Calculated properties

Mn₂SeTe in P2/m, No. 10
functional: GGA-PBE
cell volume per atom: 21.9 Å³ per atom

HfTiZr₂S₈ in C222, No. 21, +3% isotropic strain within the (100) plane
functional: GGA-PBE
cell volume per atom: 24.1 Å³ per atom